Simulation summary

| Formula | System | Theory | Remark | Base-10 logarithm of the uptake rate on Ru(0001) relative to TiO2 at 250 °C | Base-10 logarithm of the uptake rate on Ru(0001) relative to TiO2 at 350 °C |
|---|---|---|---|---|---|
| clean Ru(0001) surface versus an a-TiO2 surface with 4.1 OH groups per nm² | initial uptake of tris(acetylacetonato)ruthenium with no inhibitor, 10 Pa precursor partial pressure | transition-state theory on r2SCAN+rVV10 (no better than guessing on published processes) | this method missed its lab check on sticking probabilities; first steps on ideal surfaces, not a film's selectivity; one patch of a glass that a learned potential made; this approach missed its lab check on selectivity; uptake on Ru(0001) may be too high; uptake on TiO2 may be too high | 5.8 | 6.1 |